crystal, space group, system, method, M_tot per cell [μ_B], largest single-site spin moment (m_max) [μ_B]
InNbO₄, "P2/c, No. 13", "lanthanum atom occupying a niobium lattice site (La_Nb), 1 of 4 replaced", AM05, 2, 0.339